DFT results

Task: estimate the DFT-HSE06 result for the AgSiF5 (010) surface (C2/c) (terminated by 2 F, with Ag beneath, from the bulk band edges).
Answer: E_vac − E_VBM 8.47 eV

Q: What does DFT-HSE06 give for the Ba2Ti7O16 (11-23) surface (R-3) (terminated by 2 O, with 3 O beneath, from the bulk band edges)?
A: The E_vac − E_VBM is 6.88 eV.

Q: What does DFT-HSE06 give for the Rb2Co3S4 (110) surface (Ibam) (terminated by a half-occupied layer of Co, with 2 S and Rb beneath, from the bulk band edges)?
A: The E_vac − E_VBM is 5.88 eV.

Q: What does DFT-r2SCAN give for the (110) surface of MgCrO4 (Cmcm) (ending in O over Cr and 2 O, from the bulk band edges)?
A: The E_vac − E_VBM is 9.95 eV.

Q: What does r2SCAN+U give for the Mg5NiO6 (10-1) surface (C2/m) (Mg5NiO6-terminated, with Mg5NiO6 beneath, from the bulk band edges)?
A: The E_vac − E_VBM is 5.17 eV.

Q: What does DFT-r2SCAN give for the (110) surface of FeSi64 (P-43m) (ending in 16 Si over 16 Si and 16 Si, from the bulk band edges)?
A: The E_vac − E_VBM is 5.23 eV.

Q: What does DFT-HSE06 give for the VOF2 (010) surface (P1) (terminated by 2 O, with VF beneath, from the bulk band edges)?
A: The E_vac − E_VBM is 8.55 eV.

Task: estimate the DFT-HSE06 result for the (001) surface of Sr2GdRuO6 (P21/c) (ending in 2 O over GdRu, from the bulk band edges).
Answer: E_vac − E_VBM 5.67 eV

Task: estimate the DFT-r2SCAN result for the Zn3P2S8 (100) surface (P-4n2) (terminated by a half-occupied layer of P2S4, with 2 S beneath, from the bulk band edges).
Answer: E_vac − E_VBM 6.51 eV

Task: estimate the r2SCAN+U result for the spinel CdFe2O4 (311) surface (terminated by a half-occupied layer of Fe, with 2 O beneath, from the bulk band edges).
Answer: E_vac − E_VBM 5.73 eV

Task: estimate the DFT-HSE06 result for the ZnCr2SnO6 (01-15) surface (R3) (O-terminated, with O and CrSn beneath, from the bulk band edges).
Answer: E_vac − E_VBM 7.30 eV

Task: estimate the DFT-r2SCAN result for the LaFeN2 (10-10) surface (P3121) (N-terminated, with LaFe beneath, from the bulk band edges).
Answer: E_vac − E_VBM 3.83 eV

Task: estimate the DFT-r2SCAN result for the (11-20) surface of CdZnSeS (R3m) (ending in CdZnSeS over CdZnSeS, from the bulk band edges).
Answer: E_vac − E_VBM 5.61 eV

Task: estimate the DFT-r2SCAN result for the Cu2InGaS4 (101) surface (I-4) (Cu-terminated, with S and Cu beneath, from the bulk band edges).
Answer: E_vac − E_VBM 5.29 eV

Q: What does DFT-r2SCAN give for the AgSbTeO6 (0001) surface (P-31c) (terminated by a half-occupied layer of Ag, with 3 O beneath, from the bulk band edges)?
A: The E_vac − E_VBM is 5.84 eV.

Task: estimate the r2SCAN+U result for the Ruddlesden-Popper Sr2MnO4 (110) surface (terminated by a half-occupied layer of O, with Sr2MnO2 beneath, from the bulk band edges).
Answer: E_vac − E_VBM 5.84 eV